At the r²SCAN+rVV10 level, Si–As–Se glass (15 at.% Si, 6 at.% As and 79 at.% Se) (remark: a learned potential made the glass) shows a specific heat capacity in the harmonic approximation at 500 K of 0.340 J/(g K) and a specific heat capacity in the harmonic approximation at 600 K of 0.343 J/(g K). According to r²SCAN+rVV10, SiYAlOx glass (Si:Y:Al = 48:36:16) (remark: a learned potential made the glass) has a specific heat capacity in the harmonic approximation at 100 K of 0.221 J/(g K), a specific heat capacity in the harmonic approximation at 150 K of 0.344 J/(g K), a specific heat capacity in the harmonic approximation at 200 K of 0.443 J/(g K), a specific heat capacity in the harmonic approximation at 250 K of 0.522 J/(g K), a specific heat capacity in the harmonic approximation at 300 K of 0.585 J/(g K) and a specific heat capacity in the harmonic approximation at 400 K of 0.675 J/(g K).